First-principles data

We ran rev-vdW-DF2 on Rh(MeCp)(chd) adsorbed on Rh(111) (chd: 1,3-cyclohexadiene) and found that its d(C_ads–Rh_surf), shortest is 2.23 Å, its maximum Rh-C bond length within the adsorbate is 2.38 Å and its max. C-C bond length (adsorbate) is 1.54 Å.